First-principles data

Formula; System; Theory; Remark; Result
bond-breaking step that turns adsorbed CH3CH2CH2CH into adsorbed CH3CH2CH2C plus hydrogen adatom on Ni/Si-terminated NiSi(111); -; optB88-vdW//rev-vdW-DF2; the same calculation in rev-vdW-DF2 missed its lab check; activation barrier relative to the adsorbed reactant 1.14 eV
reaction Al(N(CH3)2)(Me-amd)* → Al(Me-amd)* + N(CH3)2* on Al-terminated RuAl(100); Me-amd: N,N'-dimethylacetamidinate; RPBE//rev-vdW-DF2; -; activation barrier relative to the adsorbed reactant 0.81 eV
N2* ⟶ 2 N* on NiSi2(111) with Si termination; -; rev-vdW-DF2; "this method missed its lab check; the surface itself rearranges; a much lower path may exist"; "activation barrier relative to the adsorbed reactant 2.72 eV; transition-state energy relative to the gas-phase reactant 2.62 eV"
the reaction SiClOH* → OH* + SiCl* on Ru/Si-terminated CsCl-type RuSi(110); -; optB88-vdW//rev-vdW-DF2; the same calculation in rev-vdW-DF2 missed its lab check; activation barrier relative to the adsorbed reactant 1.12 eV
N(CH3)2 detachment step on Al–Co-terminated CoAl(110) (AlCp(N(CH3)2)2* → AlCp(N(CH3)2)* + N(CH3)2*); -; optB88-vdW//rev-vdW-DF2; "the same calculation in rev-vdW-DF2 missed its lab check; the program warned about an electronic state"; activation barrier relative to the adsorbed reactant 0.71 eV
dissociation of adsorbed Ru(cyclo[CCHCHCHCH])(C2H5)(CO)2 into Ru(C2H5)(CO)2* and cyclo[CCHCHCHCH]* on Ru(10-15); -; optB88-vdW//rev-vdW-DF2; the same calculation in rev-vdW-DF2 missed its lab check; activation barrier relative to the adsorbed reactant 0.53 eV
elementary step HN(CH3)2* → N(CH3)2* + H* on the N-terminated (10-11) surface of ε-phase TaN; -; RPBE//rev-vdW-DF2; -; "activation barrier relative to the adsorbed reactant 0.88 eV; transition-state energy relative to the gas-phase reactant -0.24 eV"
the reaction SiBrI3* → SiBrI2* + I* on Si-terminated TiSi(210) (axes b < c < a); -; optB88-vdW//rev-vdW-DF2; "the same calculation in rev-vdW-DF2 missed its lab check; an adsorbate has partly split; it probably has a faster way to split; further bonds break past the saddle"; activation barrier relative to the adsorbed reactant 0.14 eV
reaction Mo(CH3NCH2)(N(CH3)2)* → Mo(N(CH3)2)* + CH3NCH2* on Mo(110); -; RPBE//rev-vdW-DF2; -; activation barrier relative to the adsorbed reactant 0.94 eV
SiCl3N(CH3)2* → SiCl2N(CH3)2* + Cl* on the Si/Ti-terminated C54-TiSi2(131) surface (lattice parameters a < b < c); -; optB88-vdW//rev-vdW-DF2; the same calculation in rev-vdW-DF2 missed its lab check; "activation barrier relative to the adsorbed reactant 0.18 eV; transition-state energy relative to the gas-phase reactant -1.13 eV"
elementary step SiHBr3* + * → SiHBr2* + Br* on tetragonal MoSi2(112) with Si termination; -; RPBE//rev-vdW-DF2; the reactant is unbound in this method, so this means little; activation barrier relative to the adsorbed reactant 0.57 eV
formation of TiI* and an adsorbed nitrogen atom from TiNI* on nitrogen/titanium-terminated TiN(100); -; RPBE//rev-vdW-DF2; -; activation barrier relative to the adsorbed reactant 3.29 eV